Calculated properties

According to WC, L12 Ni$_3$Cr (+1% uniaxial strain along [001]) has an electronic density of states near the Fermi level (within about 0.2 eV) of 1.182 states/eV per atom, an average Fermi velocity of 2.055 10⁵ m/s, a near-E$_F$ spin polarization of 77.09 % and a largest on-site spin moment of 2.287 μB.
According to r2SCAN, K$_2$RbH$_2$F (I4/mmm, #139) has a V/N of 22 A^3/atom.
According to r²SCAN+D3(BJ), Sc$_4$Se$_3$Te$_3$ (Cm, #8) has a V/N of 27 A^3/atom.
According to TASK, Zn$_6$SeTe$_5$ (P-4m2, #115) has a conduction-band effective mass of 0.16 m_0.